{"formula": "SnSi4C3Ge2", "sg": "Imm2, No. 44", "xc": "LDA", "remark": "doubtful: it includes the strain energy of another functional's geometry", "formation energy [eV per atom]": 0.2}
{"formula": "TaVCo", "sg": "P4/nbm, No. 125", "xc": "MACE-MPA-0 (machine-learned potential)", "formation energy [eV per atom]": -0.1}